Simulation summary

We ran PET-MAD-S 1.6 (machine-learned potential) on Ca2HfSe4 in I4/mmm and found that its formation energy is -1.69 eV per atom.

When Sr2LuAsO6 in C2/m is calculated with WC (remark: doubtful: it includes the strain energy of another functional's geometry), the formation energy is -2.74 eV per atom.

We ran vdW-DF on Sr2Si3O8 in C2/m, #12 (remark: doubtful: it includes the strain energy of another functional's geometry) and found that its formation energy is -2.81 eV per atom.

We ran LDA on CaZn in Pm-3m (remark: doubtful: it includes the strain energy of another functional's geometry) and found that its formation energy is -0.21 eV per atom.

We ran r²SCAN on ScAgZnAl in F-43m, #216 and found that its formation energy is -0.35 eV per atom.

When Zr4Pd5In in P4/mmm, #123 is calculated with r²SCAN-L (remark: doubtful: it includes the strain energy of another functional's geometry), the formation energy is -0.54 eV per atom.

When gallium(III) arsenide in Cmcm, #63 is calculated with r²SCAN, the formation energy is -0.04 eV per atom. In experiments on GaAs (F-43m), the formation enthalpy is -17 kcal/mol (298 K).

We ran HSE06 on strontium iodide in P63/mmc, #194 and found that its formation energy is -1.73 eV per atom. Measurements on SrI2 (SrI2 type) find a formation enthalpy of -561 kJ/mol, or -1.94 eV/atom.

We ran MS2 on AIS in Pna21, #33 (remark: doubtful: it includes the strain energy of another functional's geometry) and found that its formation energy is -0.43 eV per atom.

When Ni3Cu3Ga2 in Pmmm, #47 is calculated with HSE06, the formation energy is -0.24 eV per atom.

We ran r²SCAN+D3(BJ) on HfTiTa2Se2Te6 in P1 and found that its formation energy is -0.75 eV per atom.

We ran MACE-MPA-0+D3(BJ) (machine-learned potential) on GaAlTe3 in Cmc21, #36 and found that its formation energy is -0.33 eV per atom.

When CoC6N6H3 in P-31m is calculated with PET-OMat-S (machine-learned potential), the formation energy is 0.21 eV per atom.

When FeIrN4 in P21212 is calculated with HSE06, the formation energy is 0.46 eV per atom.

We ran GGA-PBEsol on TaNbCo5Ni in P4/mmm, #123 and found that its formation energy is -0.26 eV per atom.

When Cr7Ge in Pm-3, #200 is calculated with HSE06, the formation energy is 0.97 eV per atom.